DFT results

tetragonal LaMnAl6 in P4/mmm, No. 123, no spin; DFT (LDA); near-Fermi-level density of states (DOS, window half-width ≈ 0.4 eV): 0.774 states/eV per atom; energy difference ΔE with respect to the ferromagnetically initialised state: 64.03 meV per Mn atom
orthorhombic Zr2BAs in Cmcm, No. 63; PET-OMat-S (machine-learned potential); lowest q = 0 optical phonon frequency ν_opt (minus sign if imaginary): 42.63 cm^-1